At the RPBE level, diffusion of the pair of substitutional Mg and a vacancy on Si sites along the (131) twin boundary in C54 TiSi2 (with a the shortest axis and c the longest) (remark: not checked against measurements) shows a migration energy barrier in the [10-1] direction of 1.52 eV, an Em (in-plane, ⊥ [10-1]) of 2.32 eV, a lowest-direction migration energy relative to bulk of 0.51 eV and a migration barrier in the easiest direction minus the bulk's, plus the segregation energy of -1.11 eV. At the optB86b-vdW on r2SCAN geometries level, Mn diffusion by exchange with a vacancy in orthorhombic dinickel silicide [Pnma] (on Ni's site, paired with a vacancy of Ni, axes b < a < c) (remark: not checked against measurements; activation energies built on it missed their lab check) shows a diffusion barrier along [010] of 1.38 eV, an upper-bound migration barrier for diffusion in the (100) plane of 1.57 eV, an upper bound on the barrier to 3D long-range migration, Em of 1.65 eV and a maximum saddle-point energy of the dopant-moving jumps, with the lowest dopant–vacancy pair as zero of 1.65 eV. At the PBEsol on r2SCAN geometries level, Na diffusion by exchange with a vacancy in hexagonal tantalum nitride [P-6m2] (on Ta's site, paired with a vacancy of Ta) (remark: not checked against measurements; a structure wasn't relaxed in its final electronic state; activation energies built on it missed their lab check) shows a migration energy in the (001) plane of 3.05 eV, an upper bound on the barrier to 3D long-range migration, Em of 4.47 eV and a maximum saddle-point energy of the dopant-moving jumps, with the lowest dopant–vacancy pair as zero of 0.75 eV. According to r2SCAN, Cd diffusion by exchange with a vacancy in hexagonal titanium diboride [P6/mmm] (on Ti's site, paired with a vacancy of Ti) (remark: not checked against measurements; activation energies built on it missed their lab check) has a migration energy in the (001) plane of 5.44 eV, an upper bound on the barrier to 3D long-range migration, Em of 8.76 eV and a maximum saddle-point energy of the dopant-moving jumps, with the lowest dopant–vacancy pair as zero of 1.07 eV. At the rev-vdW-DF2 level, diffusion of the interstitial O in bulk Pnma NiSi (remark: the same calculation in r2SCAN missed its lab check; some host atoms leave their sites in the lowest form) shows an energy barrier for migration of 0.48 eV. According to PBEsol on r2SCAN geometries, Cr migration by the vacancy mechanism in MoP [P-6m2] (on Mo's site, paired with a vacancy of Mo) (remark: not checked against measurements; activation energies built on it missed their lab check) has a migration energy in the (001) plane of 4.10 eV, an upper bound on the barrier to 3D long-range migration, Em of 5.65 eV and a maximum saddle-point energy of the dopant-moving jumps, with the lowest dopant–vacancy pair as zero of 2.78 eV. According to optB86b-vdW on r2SCAN geometries, Os_{i} migration in tetragonal Nb4N3 [I4/mmm] (remark: not checked against measurements) has a migration energy in the (001) plane of 2.89 eV, an upper bound on the barrier to 3D long-range migration, Em of 3.73 eV and a solution energy at the highest saddle point, relative to bulk Os of 8.99 eV. At the PBEsol on r2SCAN geometries level, Al vacancy diffusion in cubic AlOs [Pm-3m] (self-diffusion) (remark: not checked against measurements; activation energies built on it missed their lab check) shows a 3D migration barrier of 3.78 eV.